PET-OMat-S+D3(BJ) (machine-learned potential) gives a 2D sheet of GaInSe₃ (R3m, no. 160) (layer count 1) a formation energy of -0.46 eV atom⁻¹.
PBE0@PBE predicts that ordered Ge₀.₂₅Si₀.₇₅ (11-20) (P3m1, no. 156) (H-terminated 11.7 Å slab) has a conduction band minimum below the vacuum level of 2.86 eV.